First-principles data

* amorphous Al2O3 with 7.2 OH/nm², reaction [C2H3O2]* + WF6 → F* + [C2H3O2]WF5* at a full inhibitor layer of acetic acid (bound by AcOH + OH* → C2H3O2* + H2O; 5.4 per nm²), less one molecule per cell,, 1.11 nm² cell: optB88-vdW//r²SCAN+rVV10 (remark: not checked against measurements; one patch of a glass that a learned potential made; the reference layer relaxed to a lower form; the slab has a lower form) ΔE‡ relative to the separated reactants 0.07 eV, transition-state energy relative to the adsorbed state 0.73 eV, energy of the adsorbed products relative to the separated reactants -0.14 eV
* bare Ru(0001), reaction HfCp(NMe2)3 → Hf(C5H5)(NMe2)2* + NMe2* (HfCp(NMe2)3 = (cyclopentadienyl)tris(dimethylamido)hafnium) at a full inhibitor layer of 2,2,6,6-tetramethyl-3,5-heptanedione (enol) (bound by Hthd → C11H19O2* + ½ H2; 1.9 per nm²), 1.57 nm² cell: optB88-vdW//r²SCAN+rVV10 (remark: not checked against measurements; from a constrained structure, not a true saddle; the inhibitors move aside, over an unknown barrier) ΔE‡ relative to the separated reactants 3.42 eV, transition-state energy relative to the adsorbed state 4.30 eV, increase in TS energy caused by the inhibitor, relative to the uninhibited surface, each at its best site 5.13 eV
* methylated a-SiO2 slab modeling SiOCH, bearing 2.8 Si-CH3 groups and 1.4 OH groups per nm², reaction [C4H10O3Si]H* + RuO4 → [C4H10O3Si]RuO3(OH)* at a full inhibitor layer of butyltrihydroxysilane (bound by Si(nBu)(OH)3 → SiC4H11O3* + H*; 2.8 per nm²), less one molecule per cell,, 1.45 nm² cell: rev-vdW-DF2//r²SCAN+rVV10 (remark: not checked against measurements; an unconfirmed saddle; one patch of a glass that a learned potential made; the slab may have a lower form) ΔE‡ relative to the separated reactants 0.71 eV, transition-state energy relative to the adsorbed state 1.34 eV
* bare W(110) surface, reaction Hf(MeCp)2Me(OMe) → Hf(MeCp)2(OMe)* + Me* (Hf(MeCp)2Me(OMe) = methoxo(methyl)bis(methylcyclopentadienyl)hafnium) at a full inhibitor layer of butanal (bound by butanal → C4H7O* + ½ H2; 4.0 per nm²), less one molecule per cell,, 1.48 nm² cell: r²SCAN+rVV10 (remark: not checked against measurements; from a constrained structure, not a true saddle; the inhibitors move aside, over an unknown barrier) ΔE‡ relative to the separated reactants 1.84 eV, transition-state energy relative to the adsorbed state 2.97 eV, increase in TS energy caused by the inhibitor, relative to the uninhibited surface, each at its best site 4.93 eV
* a-Si3N4 with 4.3 NH2/nm² and 4.3 NH/nm², reaction [C5H7O2]* + HfCp(OMe)3 → OMe* + [C5H7O2]Hf(C5H5)(OMe)2 (HfCp(OMe)3 = (cyclopentadienyl)trimethoxohafnium) at a full inhibitor layer of acetylacetone (enol) (bound by Hacac + NH2* → C5H7O2* + NH3; 3.4 per nm²), less one molecule per cell,, 1.16 nm² cell: rev-vdW-DF2//r²SCAN+rVV10 (remark: not checked against measurements; an unconfirmed saddle; its edge-sharing tetrahedra may be unusually reactive; one patch of a glass that a learned potential made; the slab has a lower form) ΔE‡ relative to the separated reactants 2.05 eV, transition-state energy relative to the adsorbed state 2.73 eV